compound & space group & case & method & computed energy gap [eV] & experimental value \\
\hline
hexagonal SrAg$_{4}$CS & #187 & - & HSEsol & 0.00 & - \\
tetragonal ScB$_{4}$Sb$_{5}$ & #82 & - & r2SCAN & 0.75 & - \\
B2S2O9 & C2 & at 6 GPa & r2SCAN & 8.03 & - \\
trigonal PdCo$_{2}$TiSi$_{5}$ & #156 & - & r2SCAN & 0.00 & - \\
tetragonal Al$_{3}$NiMn$_{2}$ & #123 & - & r2SCAN & 0.00 & - \\
tetragonal ordered Ge$_{0.875}$Si$_{0.125}$ & #115 & ε$_{biax}$ = -1.6% in the (001) plane & GLLB-SC & 0.40 & - \\
Sn7Ge4Si & P3m1 & - & HSE06 & 0.00 & - \\
orthorhombic Au$_{5}$Os$_{2}$Si & #55 & using the Fe$_{2}$Au$_{5}$Si cell parameters & HSE06 & 0.00 & - \\
monoclinic Sn$_{2}$BaO$_{3}$ & #15 & P = 2 GPa & vdW-DF-C09 & 1.05 & - \\
Re4Se5Te3 & P3m1 & - & r²SCAN+D3(BJ) & 0.00 & - \\
rock-salt zinc oxide & - & uniaxial strain ε = +0.75% along [001] & LDA+U & 2.15 & unstrained ZnO (P63mc): band gap 3.44 eV (0 K) \\
Mg4Pt3Al & P4/mmm & on the lattice of Mg4Pt3In & HSE06 & 0.00 & - \\
orthorhombic GaSb (gallium antimonide) & #63 & - & LDA & 0.00 & GaSb (zinc blende, F-43m): band gap 0.73 eV (300 K, direct) \\
Cd4Co & Ibam & - & HSE12 & 0.00 & - \\
tetragonal SnAgAu$_{2}$ & #123 & - & WC & 0.00 & - \\
C10H8BCl2N2 & P-1 & at 1 GPa & HSE06+D3 & 0.36 & - \\